Computed values

m-HfO₂(1̄11) with surface hydroxyls present as bridging OH (2.3 nm⁻²) and terminal OH (2.3 nm⁻²), reaction [C6H6N]* + MoCl5 → Cl* + [C6H6N]MoCl4 at a full inhibitor layer of aniline (bound by aniline + OH* → C6H6N* + H2O; 4.6 per nm²), 1.31 nm² cell by optB88-vdW//r2SCAN+rVV10 (remark: not checked against measurements) → adsorbed-product state energy with respect to the isolated reactants -1.46 eV, reaction energy between isolated reactants and isolated products -0.51 eV
bare Ru(0001) slab, reaction HfCp2Me2 → C12H15Hf* + H* (by C-H scission; HfCp2Me2 = bis(cyclopentadienyl)dimethylhafnium) at a full inhibitor layer of acetic acid (bound by AcOH → C2H3O2* + ½ H2; 7.6 per nm²), less one molecule per cell,, 1.57 nm² cell by r2SCAN+rVV10 (remark: not checked against measurements; a product has no bond to the surface, and might desorb; includes a rearrangement of the surface; other bonds change too; the inhibitors move aside, over an unknown barrier) → adsorbed-product state energy with respect to the isolated reactants 0.28 eV
bare Mo(110) slab, reaction HfCp2Me2 → Hf(C5H5)2Me* + Me* (HfCp2Me2 = bis(cyclopentadienyl)dimethylhafnium), 1.12 nm² cell by RPBE//r2SCAN+rVV10 (remark: not checked against measurements; other bonds change too) → adsorbed-product state energy with respect to the isolated reactants 0.50 eV
bare Co(0001) slab, reaction Hf(OiPr)4 → Hf(OiPr)3* + OiPr* (Hf(OiPr)4 = tetraisopropoxohafnium), 1.47 nm² cell by RPBE//r2SCAN+rVV10 (remark: not checked against measurements) → energy of the adsorbed products relative to the separated reactants, with surface annealing 0.78 eV
H-terminated Ge(100)-(2×1), one H per surface dimer atom, reaction Ge-H* + MoCl5 → Ge-Cl* + MoHCl4, 1.28 nm² cell by rev-vdW-DF2//r2SCAN+rVV10 (remark: not checked against measurements) → adsorbed-product state energy with respect to the isolated reactants -0.71 eV, reaction energy between isolated reactants and isolated products -0.03 eV, reaction energy for desorption of the gaseous product 0.68 eV
α-cristobalite SiO2(101) with 4.9 single silanols per nm², reaction O-H* + Ru(PhEt)(Et-chd) → O-Ru(Et-chd)(PhEt·H)* (Ru(PhEt)(Et-chd) = (1-ethyl-1,4-cyclohexadiene)(ethylbenzene)ruthenium), 1.63 nm² cell by optB88-vdW//r2SCAN+rVV10 (remark: not checked against measurements) → energy of the adsorbed products relative to the separated reactants, with surface annealing -0.55 eV
amorphous MoO3 with 4.1 OH per nm² (a model of molybdenum's native oxide), carrying the product of Ru(PhEt)(Et-chd) → Ru(PhEt)* + Et-chd, reaction Ru(PhEt)* + H2 → RuH(PhEt)* + H* (with that H on an atom that held the fragment), 1.46 nm² cell by optB88-vdW//r2SCAN+rVV10 (remark: not checked against measurements; one patch of a glass that a learned potential made; the precursor's own reaction is doubtful) → adsorbed-product state energy with respect to the isolated reactants 0.11 eV
Cu₂O(100) with 5.6 bridging OH/nm² (model of native copper oxide), reaction [C5H7O2]* + HfCl4 → Cl* + [C5H7O2]HfCl3* at a full inhibitor layer of acetylacetone (enol) (bound by Hacac + OH* → C5H7O2* + H2O; 2.8 per nm²), less one molecule per cell,, 1.43 nm² cell by HSE06-D3(BJ)//r2SCAN+rVV10 (remark: not checked against measurements; in the adsorbed product the ligand only bridges to the surface) → adsorbed-product state energy with respect to the isolated reactants -1.59 eV
non-crystalline Al₂O₃ with 7.2 surface OH groups per square nanometer, reaction MoCl5 → MoCl4* + Cl* at a full inhibitor layer of FC6H4NH2 (bound by FC6H4NH2 + OH* → C6H5NF* + H2O; 3.6 per nm²), 1.11 nm² cell by rev-vdW-DF2//r2SCAN+rVV10 (remark: not checked against measurements; one patch of a glass that a learned potential made; the slab has a lower form) → adsorbed-product state energy with respect to the isolated reactants 0.36 eV
bare Cu(111) slab, reaction C3H4F3S* → C3H4F3* + S* at a full inhibitor layer of CF3C2H4SH (bound by CF3C2H4SH → C3H4SF3* + ½ H2; 6.1 per nm²), 1.48 nm² cell by optB88-vdW//r2SCAN+rVV10 (remark: r2SCAN+rVV10 missed its lab check on layers' densities and losses; the products may lie far above their lowest places) → heat of reaction at the DFT energy level (ΔE), to adsorbed products 1.19 eV
a-Si₃N₄ with 4.3 NH₂/nm² and 4.3 NH/nm², reaction N-H* + Ru(EtCp)2 → N-Ru(EtCp)* + EtCpH (Ru(EtCp)2 = bis(ethylcyclopentadienyl)ruthenium) at a full inhibitor layer of (3-aminopropyl)triethoxysilane (bound by APTES → SiC9H22NO3* + H*; 1.7 per nm²), 1.16 nm² cell by HSE06-D3(BJ)//r2SCAN+rVV10 (remark: not checked against measurements; its edge-sharing tetrahedra may be unusually reactive; one patch of a glass that a learned potential made; the reference layer relaxed to a lower form; the slab has a lower form) → adsorbed-product state energy with respect to the isolated reactants 1.74 eV
Si(100)-(2×1), with one H on each dimer atom, carrying the product of Si-H* + Ru(C6H6)(chd) → Si-Ru(C6H6)(chd·H)*, reaction Ru(C6H6)(chd·H)* + H2 → RuH(C6H6)* + chd·H2, 1.18 nm² cell by optB88-vdW//r2SCAN+rVV10 (remark: not checked against measurements; the gaseous product is hardly bound there) → adsorbed-product state energy with respect to the isolated reactants 0.27 eV
TiN(111) + 1 ML O (next-layer N sites) + 1/3 ML H (on O), reaction O-H* + Hf(MeCp)2Me(OMe) → O-Hf(MeCp)2(OMe)* + CH4 (Hf(MeCp)2Me(OMe) = methoxo(methyl)bis(methylcyclopentadienyl)hafnium), 1.62 nm² cell by optB88-vdW//r2SCAN+rVV10 (remark: not checked against measurements) → adsorbed-product state energy with respect to the isolated reactants -2.20 eV, reaction energy between isolated reactants and isolated products -1.92 eV, reaction energy for desorption of the gaseous product 0.28 eV
disordered RuO₂ layer on Ru(0001), with 3.8 OH per nm² (a model of ruthenium's native oxide), reaction Ru(chd)(CO)3 → C9H7O3Ru* + H* (by C-H scission; Ru(chd)(CO)3 = tricarbonyl(1,3-cyclohexadiene)ruthenium), 1.57 nm² cell by optB88-vdW//r2SCAN+rVV10 (remark: not checked against measurements; its electronic state is in doubt; one patch of a glass that a learned potential made) → adsorbed-product state energy with respect to the isolated reactants -1.50 eV
4H-SiC(0001), with one H on each top Si atom, reaction Si-H* + Hf(NEtMe)4 → Si-NEtMe* + HfH(NEtMe)3 (Hf(NEtMe)4 = tetrakis(ethylmethylamido)hafnium), 1.56 nm² cell by HSE06-D3(BJ)//r2SCAN+rVV10 (remark: not checked against measurements; on the hexagonally stacked one of this polytype's two terraces; the gaseous product is hardly bound there) → adsorbed-product state energy with respect to the isolated reactants 1.32 eV
bare CoSi2(111), ending in a Si-Co-Si trilayer, reaction [C4H9S]* + HfCl4 → Cl* + [C4H9S]HfCl3 at a full inhibitor layer of butanethiol (bound by BuSH → C4H9S* + H*; 3.6 per nm²), 1.10 nm² cell by r2SCAN+rVV10 (remark: not checked against measurements) → reaction energy between isolated reactants and isolated products 0.90 eV
bare W(110) slab, reaction Ta(NMe2)5 → Ta(NMe2)4* + NMe2* (Ta(NMe2)5 = pentakis(dimethylamido)tantalum) at a full inhibitor layer of aniline (bound by aniline → C6H6N* + ½ H2; 2.7 per nm²), 1.48 nm² cell by r2SCAN+rVV10 (remark: not checked against measurements; a product has no bond to the surface, and might desorb) → adsorbed-product state energy with respect to the isolated reactants 0.26 eV
theta-TaN(0001), NH-terminated, with NH filling all sites of the next N layer, reaction Mo(CO)6 → Mo(CO)5* + CO, 0.89 nm² cell by rev-vdW-DF2//r2SCAN+rVV10 (remark: not checked against measurements; a product has no bond to the surface, and might desorb; a structure isn't fully relaxed; its electronic state is in doubt) → adsorbed-product state energy with respect to the isolated reactants 0.63 eV, reaction energy between isolated reactants and isolated products 0.82 eV, reaction energy for desorption of the gaseous product 0.19 eV
bare Pt(111) slab, reaction C4H10O3P* → C4H9O3P + H* at a full inhibitor layer of butylphosphonic acid (bound by BuPO3H2 → PC4H10O3* + ½ H2; 4.8 per nm²), 1.67 nm² cell by r2SCAN+rVV10 (remark: this method missed its lab check on layers' densities and losses; other bonds change too; the reference surface relaxed to a lower form) → ΔE_rxn to the separated products 3.19 eV, reaction energy for desorption of the gaseous product 2.68 eV
GaN(0001) with 75% of the surface Ga atoms bearing OH and 25% bearing H₂O, reaction Ru(tmm)(CO)3 → Ru(tmm)(CO)2* + CO (Ru(tmm)(CO)3 = tricarbonyl(trimethylenemethane)ruthenium), 1.05 nm² cell by r2SCAN+rVV10 (remark: not checked against measurements; the polar slab has an unscreened field; the slab has a lower form) → adsorbed-product state energy with respect to the isolated reactants 0.80 eV, reaction energy between isolated reactants and isolated products 0.93 eV, reaction energy for desorption of the gaseous product 0.14 eV
amorphous TiO2 with 4.1 OH per nm², carrying the product of O-H* + Ru(chd)(CO)3 → O-Ru(CO)3(chd·H)*, reaction Ru(CO)3(chd·H)* + H2 → RuH(CO)3(chd·H)* + H* (with that H on an atom that held the fragment), 1.46 nm² cell by HSE06-D3(BJ)//r2SCAN+rVV10 (remark: not checked against measurements; one patch of a glass that a learned potential made) → adsorbed-product state energy with respect to the isolated reactants -0.03 eV
hydroxylated rutile SnO₂(110) carrying 4.7 terminal OH per nm² and 4.7 bridging OH per nm², reaction O-H* + HfCl4 → O-HfCl3* + HCl, 1.29 nm² cell by r2SCAN+rVV10 (remark: not checked against measurements; sensitive to the slab's thickness) → adsorbed-product state energy with respect to the isolated reactants -1.18 eV, reaction energy between isolated reactants and isolated products -0.77 eV, reaction energy for desorption of the gaseous product 0.42 eV
Si₀.₅Ge₀.₅(100) surface in which each Si–Ge dimer has OH on Si and H on Ge, with the OH alternating between the two sides of the row, reaction O-[C3H9Si]* + MoO2Cl2 → O-MoOCl2(O[C3H9Si])* at a full inhibitor layer of (dimethylamino)trimethylsilane (bound by SiMe3(NMe2) + H* → SiC3H9* + C2H7N; 3.3 per nm²), 1.22 nm² cell by rev-vdW-DF2//r2SCAN+rVV10 (remark: not checked against measurements; one random arrangement of the alloy) → adsorbed-product state energy with respect to the isolated reactants 0.86 eV